## neutral complex [Te(C₄H₄O₆)(OH)₂] in water, seesaw, singlet, ligand bound by 1 alcohol O and 1 carboxyl O, protonated at alcohol O and carboxyl O; ligand, in any protonation state: L-tartrate
ωB97M-V/SMD//B3LYP-D4 with no outer waters results
Te charge in Knizia's intrinsic atomic orbital scheme: 2.13 e
net IAO charge of the L-tartrate ligand: -1.23 e
average IAO charge per hydroxide ligand: -0.45 e
most positive H atomic charge (IAO): 0.426 e